Computed values

B12MgSi2 (space group C2/m) / r2SCAN / crystallographic density D_x: 2.48 g/cm^3 / energy above the lowest-energy combination of other phases: -27 meV atom⁻¹ / cohesive energy (E_coh): 5.82 eV atom⁻¹
CsBiO3 (cesium bismuth oxide) (space group C2/m), spin-paired calculation / r²SCAN+rVV10 / crystallographic density D_x: 6.10 g/cm^3 / cohesive energy (E_coh): 3.53 eV atom⁻¹
BaGeORuZr (space group P4/nmm) / r2SCAN / crystallographic density D_x: 7.21 g/cm^3 / cohesive energy (E_coh): 5.65 eV atom⁻¹ / density of states at the Fermi level: 0.338 per eV per atom
Hf5Sn2B8 (hafnium tin boride) (space group P-3m1) / r2SCAN / crystallographic density D_x: 10.83 g/cm^3 / cohesive energy (E_coh): 6.72 eV atom⁻¹ / density of states at the Fermi level: 0.14 per eV per atom
CoNiGeAs (space group Pmn21) / r²SCAN+rVV10 / crystallographic density D_x: 8.33 g/cm^3 / energy above the lowest-energy combination of other phases: 24 meV atom⁻¹ / cohesive energy (E_coh): 4.49 eV atom⁻¹ / density of states at the Fermi level: 0.29 per eV per atom
In2AlAs3 (indium aluminum arsenide) (space group Pmn2_1) / r²SCAN+rVV10 / crystallographic density D_x: 5.09 g/cm^3 / energy above the lowest-energy combination of other phases: 12 meV atom⁻¹ / cohesive energy (E_coh): 3.47 eV atom⁻¹
hcp Re (space group P6_3/mmc) / r2SCAN / crystallographic density D_x: 21.04 g/cm^3 / cohesive energy (E_coh): 7.54 eV atom⁻¹ / density of states at the Fermi level: 0.713 per eV per atom; vs experiment: density = 21.02 g/cm³ (at STP), cohesive energy = 774 kJ/mol (sublimation enthalpy to atoms)
CaBi2O6 (calcium bismuth oxide) (space group P4_2/mnm) / r²SCAN+rVV10 / crystallographic density D_x: 7.31 g/cm^3 / cohesive energy (E_coh): 4.23 eV atom⁻¹
TlRh2O4 (thallium rhodium oxide) (space group Fd-3m) / r2SCAN / crystallographic density D_x: 8.58 g/cm^3 / energy above the lowest-energy combination of other phases: 45 meV atom⁻¹ / cohesive energy (E_coh): 4.33 eV atom⁻¹ / density of states at the Fermi level: 0.28 per eV per atom
BaHf6N18Rb2Sc9 (space group P-31m) / r2SCAN / crystallographic density D_x: 7.36 g/cm^3 / cohesive energy (E_coh): 6.44 eV atom⁻¹ / density of states at the Fermi level: 0.084 per eV per atom
Ni5Ta4O15 (nickel tantalum oxide) (space group R-3) / r2SCAN / crystallographic density D_x: 7.91 g/cm^3 / energy above the lowest-energy combination of other phases: 68 meV atom⁻¹ / cohesive energy (E_coh): 6.32 eV atom⁻¹
Na2O2 (sodium oxide) (space group P-62m) / PBEsol / crystallographic density D_x: 2.64 g/cm^3 / energy above the lowest-energy combination of other phases: -60 meV atom⁻¹; vs experiment: density = 2.6 g/cm³ (hexagonal)
ZrSi2-type Ge2Lu / r2SCAN / crystallographic density D_x: 8.88 g/cm^3 / energy above the lowest-energy combination of other phases: 8 meV atom⁻¹ / cohesive energy (E_coh): 4.62 eV atom⁻¹ / density of states at the Fermi level: 0.38 per eV per atom
Mg2HgTe3 (magnesium mercury telluride) (space group Cc) / r²SCAN+rVV10 / crystallographic density D_x: 5.17 g/cm^3 / energy above the lowest-energy combination of other phases: 12 meV atom⁻¹ / cohesive energy (E_coh): 2.69 eV atom⁻¹
PdIn2O4 (palladium indium oxide) (space group P2_1/c) / r²SCAN+rVV10 / crystallographic density D_x: 7.71 g/cm^3 / energy above the lowest-energy combination of other phases: 69 meV atom⁻¹
LiHg22Cd8CmS32 (space group P-42m) / r²SCAN+rVV10 / crystallographic density D_x: 6.72 g/cm^3 / energy above the lowest-energy combination of other phases: 52 meV atom⁻¹ / cohesive energy (E_coh): 2.49 eV atom⁻¹
NaHg2AlTe4 (sodium mercury aluminum telluride) (space group I-42m) / r²SCAN+rVV10 / crystallographic density D_x: 5.84 g/cm^3 / cohesive energy (E_coh): 2.49 eV atom⁻¹
Al35MnN35O (space group P3m1) / r2SCAN / crystallographic density D_x: 3.32 g/cm^3 / energy above the lowest-energy combination of other phases: 18 meV atom⁻¹ / cohesive energy (E_coh): 5.79 eV atom⁻¹
Cd3Sn (space group Pm-3m) / r2SCAN / crystallographic density D_x: 8.09 g/cm^3 / energy above the lowest-energy combination of other phases: 95 meV atom⁻¹ / cohesive energy (E_coh): 1.52 eV atom⁻¹ / density of states at the Fermi level: 0.43 per eV per atom
Ni7CuSi16 (nickel copper silicide) (space group Fm-3m) / r2SCAN / crystallographic density D_x: 4.84 g/cm^3 / energy above the lowest-energy combination of other phases: 44 meV atom⁻¹ / density of states at the Fermi level: 0.32 per eV per atom
V2B5 (space group R-3m) / r2SCAN / crystallographic density D_x: 4.74 g/cm^3 / energy above the lowest-energy combination of other phases: 98 meV atom⁻¹ / cohesive energy (E_coh): 6.30 eV atom⁻¹ / density of states at the Fermi level: 0.35 per eV per atom
Ti3NbVO11 (space group P21/m) / r²SCAN+rVV10 / crystallographic density D_x: 4.15 g/cm^3 / energy above the lowest-energy combination of other phases: 66 meV atom⁻¹ / cohesive energy (E_coh): 6.65 eV atom⁻¹
Al4Sn3Ta3S20 (aluminum tin tantalum sulfide) (space group P1) / r2SCAN / crystallographic density D_x: 3.88 g/cm^3 / energy above the lowest-energy combination of other phases: 96 meV atom⁻¹ / cohesive energy (E_coh): 4.41 eV atom⁻¹ / density of states at the Fermi level: 0.21 per eV per atom
PdAg2S (space group Cmcm) / r2SCAN / crystallographic density D_x: 8.46 g/cm^3 / energy above the lowest-energy combination of other phases: 38 meV atom⁻¹ / cohesive energy (E_coh): 3.39 eV atom⁻¹ / density of states at the Fermi level: 0.10 per eV per atom